Simulation summary

aqueous-phase reaction between HCl and Sn(OH)2(CH3)(OSn(OH)3) producing Sn(OH)3(CH3) and SnCl(OH)3, undissociated species, c = 1 mol/L, pure H2O as implicit solvent only by PBE0-D3(BJ)/SMD//B3LYP-D4 (remark: checked against only a few measurements) → Gibbs energy of reaction at 25 °C -64.1 kJ/mol
aq. reaction producing H2SO4 + GeH(OH)(GeH3)2 from S(O)2(OH)(OOH) + GeH2(GeH3)2, undissociated species, c = 1 mol/L, pure H2O as implicit solvent only by ωB97M-V/C-PCM//B3LYP-D4 (remark: checked against only a few measurements) → Gibbs energy of reaction at 25 °C -363.7 kJ/mol